With RPBE, we obtain for orthorhombic RuRhCo2 [Cmmm] (+0.8% isotropic strain within the (001) plane) an electronic DOS in a window of about ±0.2 eV centered on the Fermi energy of 1.340 states/eV per atom, a ⟨vF⟩ of 3.581 10⁵ m/s, a spin polarization P close to the Fermi level of -4.81 % and a maximum site-projected spin moment of 0.999 μB.
Calculations on rhombohedral InBPSb [R3m] with DFT-r2SCAN yield a transverse wave speed cT in a polycrystalline solid of 3.052 km/s and a Debye temperature from elastic wave velocities of 359.9 K.
With DFT-PBEsol, we obtain for MgCdZnO3 [Cm] (+1% uniaxial strain along [001]) a maximum first-shell O–neighbour separation r_max of 2.201 angstrom and an avg. transverse strain εT of -0.433 %.
With DFT-PBEsol, we obtain for trigonal GaB2N2As [P3m1] a density of 5.203 g/cc, a mean NN distance of 1.774 angstrom, a lattice parameter a of 3.075 angstrom, a cell parameter along the c axis of 7.570 angstrom and an average of the 4 shortest interatomic distances from the As site of 1.987 angstrom.
With PBE+D3, we obtain for tetragonal Mg2PbBiBr3 [P4/mmm] (remark: doubtful: it includes the strain energy of another functional's geometry) an E_f of -0.88 eV/atom.
With DFT-r2SCAN, we obtain for Na2ThF6 [P-62m] a Debye temperature from elastic wave velocities of 301.8 K.
With DFT-PBEsol, we obtain for orthorhombic B5N2P3 [Imm2] a theoretical electronic band gap of 0.43 eV.
Calculations on orthorhombic ScGaB2N4 [Amm2] (uniaxially strained by +0.5% along [010]) with AM05 yield a V/N of 9.0 Å3/atom.
Calculations on rhombohedral LaCu3S3 [R-3] with MACE-MPA-0 (machine-learned potential) yield a Hill shear modulus of 31.61 GPa, a Hill-averaged Young's modulus of 81.74 GPa, a single-crystal elastic constant C11 of 109.5 GPa, a single-crystal elastic constant C12 of 39.42 GPa, a single-crystal elastic constant C13 of 41.61 GPa and a single-crystal elastic constant C33 of 130.1 GPa.
With DFT-PBE, we obtain for monoclinic YInGa2O6 [Cm] (+2.4% uniaxial deformation along [100], cell otherwise fixed) a strain energy Es of 3.169 meV/atom and a σ (uniaxial, tension positive) of 3.604 GPa.
Calculations on rhombohedral MnAs2FeO6 [R3m] with SevenNet-l3i5 (machine-learned potential) yield a V/N of 13.5 Å3/atom.
Calculations on a sheet of CdBr2 with DFT-PBEsol yield a mean NN distance of 2.774 angstrom, a height difference Δz between the highest and lowest atoms of 3.119 angstrom, a lattice parameter a of 3.973 angstrom and an average of the 3 shortest interatomic distances from the Br site of 2.774 angstrom.